Computed values

Crystal & Case & Method & Remark & Segregation energy from a substitutional site in bulk W (negative if bound) [eV] \\
\hline
W(Mg) Σ3 (112)/[1$\bar{1}$0] symmetric tilt grain boundary, bcc W host with Mg at the boundary & W substitutional site, 1.4 Å off the boundary plane, 1 solute/0.74 nm² & r2SCAN meta-GGA & this method missed its lab check & -0.12 \\